CsCu2Cl2I(100) slab (P21/m, no. 11), 21.2 Å film by HSE12s (remark: doubtful: it includes the strain energy of another functional's geometry) -> surface energy per unit area 0.1 J m⁻²
HfZrSbAs(11-20) slab (P-6m2, no. 187), 9.7 Å film by HSE06 (remark: doubtful: it includes the strain energy of another functional's geometry) -> surface energy per unit area 1.5 J m⁻²